Simulation summary

We ran GGA-PBEsol on Au1 Bi2 Ca1 (space group I4/mmm) and found that its V/N is 25.8 A^3/atom.
When Fe4 Pt5 (space group I4/mmm) is calculated with r²SCAN, the V/N is 14.2 A^3/atom.